First-principles data

1. CrI3, nanosheet, +3% biaxial strain in its plane: WC calculated bandgap 1.34 eV
2. TaVH (space group Cm, #8), +1% biaxial strain in the (001) plane: rSCAN calculated bandgap 0.00 eV